Computed values

compound  case  theory  remark  result
reaction Rh(CH2CHCHCH2)(Cp)* + H* → Rh(CH2CHCHCH2)* + CpH* on Rh(111)  -  harmonic transition-state theory on RPBE//rev-vdW-DF2  an adsorbate's ring lies on the surface, and has nearly left its metal; the saddle is only one stage's, and another may be higher; a lower path, on which other bonds change too, may exist; DFT didn't follow the whole path  lg(kf/s⁻¹) at 200 °C, site-normalised, unit coverages -3.0; lg(kf/s⁻¹) at 300 °C, site-normalised, unit coverages -0.3; lg(kf/s⁻¹) at 400 °C, site-normalised, unit coverages 1.6
the reaction RuF5* → RuF4* + F* on Ru(0001) precovered with 9.8 O per nm²  1.02 nm² cell  harmonic transition-state theory on optB88-vdW//rev-vdW-DF2  the same calculation in rev-vdW-DF2 missed its lab check on clean surfaces' barriers; may be too fast, as any rise to the separated fragments isn't counted  log10(k1/s⁻¹), forward step, T = 200 °C 1.8; log10(k1/s⁻¹), forward step, T = 300 °C 3.6; log10(k1/s⁻¹), forward step, T = 400 °C 4.9; log10(reaction probability per collision from the gas) at 300 °C, site blocking by the layer ignored 0.0
reaction N2H4* → 2 NH2* on Ir(211) precovered with 1.6 (MeCp) per nm²  supercell area of 1.82 nm²  harmonic transition-state theory on RPBE//rev-vdW-DF2  -  log10(k1/s⁻¹), forward step, T = 200 °C 12.9; log10(k1/s⁻¹), forward step, T = 300 °C 13.0; log10(k1/s⁻¹), forward step, T = 400 °C 13.1; log10(k_rev/s⁻¹) at 300 °C, per site at unit coverages -9.8